compound & space group & method & remark & result \\
\hline
Bi$_5$SbTe$_6$ & P3m1, #156 & GFN1-xTB (tight binding) & - & second-order elastic constant C$_{11}$ 71.32 GPa; second-order elastic constant C$_{12}$ 39.44 GPa; second-order elastic constant C$_{13}$ 36.76 GPa; second-order elastic constant C$_{33}$ 56.20 GPa; second-order elastic constant C$_{44}$ -4.72 GPa \\
PbClI & F-43m & MACE-MPA-0 (machine-learned potential) & doubtful: the cell is unstable against strain in DFT & second-order elastic constant C$_{11}$ 56.38 GPa; second-order elastic constant C$_{12}$ 16.50 GPa; second-order elastic constant C$_{44}$ -22.44 GPa \\
AgCuSe & P4/nmm, #129 & PET-OMAD-S (machine-learned potential) & - & second-order elastic constant C$_{11}$ 116.0 GPa; second-order elastic constant C$_{12}$ 67.44 GPa; second-order elastic constant C$_{13}$ 73.85 GPa; second-order elastic constant C$_{33}$ 134.4 GPa; second-order elastic constant C$_{44}$ -13.56 GPa \\
RbZn2Al2 & I4/mmm & PET-OMat-S (machine-learned potential) & doubtful: it relaxed to a cell whose proportions differ from the given one's by over 8% & second-order elastic constant C$_{11}$ 57.61 GPa; second-order elastic constant C$_{12}$ 7.10 GPa; second-order elastic constant C$_{13}$ 28.59 GPa; second-order elastic constant C$_{33}$ 43.89 GPa; second-order elastic constant C$_{44}$ -3.79 GPa \\
PtRu$_2$Ta & Fm-3m, #225 & GGA-PBE & doubtful: the cell is unstable against strain in DFT & second-order elastic constant C$_{11}$ 169.8 GPa; second-order elastic constant C$_{12}$ 304.1 GPa; second-order elastic constant C$_{44}$ 149.8 GPa \\
CoFePd & P3m1, #156 & SevenNet-0 (machine-learned potential) & doubtful: it relaxed to a cell whose proportions differ from the given one's by over 8% & second-order elastic constant C$_{11}$ 256.9 GPa; second-order elastic constant C$_{12}$ 178.4 GPa; second-order elastic constant C$_{13}$ 16.59 GPa; second-order elastic constant C$_{33}$ 379.1 GPa; second-order elastic constant C$_{44}$ -27.98 GPa \\
Ce$_2$NbO$_8$V & I-4, #82 & SevenNet-0 (machine-learned potential) & - & second-order elastic constant C$_{11}$ 132.8 GPa; second-order elastic constant C$_{12}$ 181.4 GPa; second-order elastic constant C$_{13}$ 69.75 GPa; second-order elastic constant C$_{33}$ 151.2 GPa; second-order elastic constant C$_{44}$ 17.28 GPa \\
Au$_4$BClN$_2$ & P4/mmm, #123 & PET-OMAD-S (machine-learned potential) & - & second-order elastic constant C$_{11}$ 133.3 GPa; second-order elastic constant C$_{12}$ 116.2 GPa; second-order elastic constant C$_{13}$ 97.55 GPa; second-order elastic constant C$_{33}$ 162.2 GPa; second-order elastic constant C$_{44}$ -6.00 GPa \\